DFT results

crystal & space group & theory & remark & heat of formation [eV atom⁻¹] \\
\hline
Ba4Y2ScGaSe10 & Cm & PET-OMat-S (machine-learned potential) & - & -1.8 \\
AgS4Cl & I4_1/amd & PBEsol & doubtful: the cell's symmetry or starting geometry may have kept it from a lower structure & 0.3 \\
W2PtSi5 & P4/mmm & PW91 & doubtful: it includes the strain energy of another functional's geometry & 0.3 \\
HfTiZr2S8 & C222 & PBE & - & -1.4 \\
Hf2CoPt3Si4 & C222 & PBEsol & - & -0.8 \\
GeSi2C2Sn & Imm2 & PET-MAD-S 1.6 (machine-learned potential) & - & 0.2 \\
PdIn4 & C2/m & PBEsol & - & -0.1 \\
Pb4SSeTe2 & C2/m & PBE & - & -0.5 \\